First-principles data

HSE06 predicts that Sr2La4Sn3O2 (space group I4/mmm, no. 139) has a calculated VBM–CBM gap of 0.00 eV.
HSE06 predicts that CsKEu2Bi2 (space group P4mm, no. 99) has a calculated VBM–CBM gap of 1.11 eV.
HSE06 gives Y2Co2Sn (space group C2/c, no. 15) a calculated VBM–CBM gap of 0.00 eV.
HSE06 gives TlV2SbO8 (space group Pnma, no. 62) a calculated VBM–CBM gap of 4.15 eV.
r2SCAN gives Ti3Ru2Au (space group P4/mmm, no. 123) a calculated VBM–CBM gap of 0.00 eV.
HSE06 predicts that KNaNdTaO5 (space group P4/nmm, no. 129) (remark: 4f levels left out) has a calculated VBM–CBM gap of 4.97 eV.
HSE06 predicts that Y2Ni4AsP3 (space group P-4m2, no. 115) has a calculated VBM–CBM gap of 0.00 eV.
HSE06 predicts that K4AgMg3F12 (space group Im-3m, no. 229) has a calculated VBM–CBM gap of 2.54 eV.
r2SCAN predicts that BaCoSi2 (space group Pmmn) has a calculated VBM–CBM gap of 0.00 eV.
HSE06 predicts that KUBr6 (space group Cc, no. 9) has a calculated VBM–CBM gap of 2.91 eV.
HSE06 gives Fe2VCl8 (space group C2/m) a calculated VBM–CBM gap of 1.91 eV.
r2SCAN predicts that Ti2MnIr (space group P4/mmm, no. 123) has a calculated VBM–CBM gap of 0.00 eV.
HSE06 gives CaMg30ZnO32 (space group P4/mmm, no. 123) a calculated VBM–CBM gap of 6.19 eV.
r2SCAN gives YMn9Si2 (space group I41/amd, no. 141) a calculated VBM–CBM gap of 0.00 eV.
r2SCAN+U gives CsFeGaF6 (space group Imma, no. 74) a calculated VBM–CBM gap of 2.89 eV.
HSE06 predicts that NiPdNbTe3 (space group P21/m, no. 11) has a calculated VBM–CBM gap of 0.00 eV.
HSE06 predicts that PdSeBr2 (space group P-1, no. 2) has a calculated VBM–CBM gap of 1.81 eV.
r2SCAN gives Pd4AuS (space group C2/c, no. 15) a calculated VBM–CBM gap of 0.00 eV.
r2SCAN+rVV10 predicts that Tl2LaP2S7 (space group C2/m, no. 12) has a calculated VBM–CBM gap of 2.40 eV.
HSE06 gives Fr2PoO3 (space group P-3, no. 147) a calculated VBM–CBM gap of 4.37 eV.
r2SCAN+rVV10 gives SbPO2F6 (space group P-1, no. 2) a calculated VBM–CBM gap of 5.60 eV.
HSE06 predicts that Cd(H2PO3)2·H2O (space group P-1, no. 2) has a calculated VBM–CBM gap of 6.98 eV.
HSE06 predicts that Pd5Te6 (space group C2/m) has a calculated VBM–CBM gap of 0.00 eV.
HSE06 gives Ba4GeBr3 (space group P2/c, no. 13) a calculated VBM–CBM gap of 0.00 eV.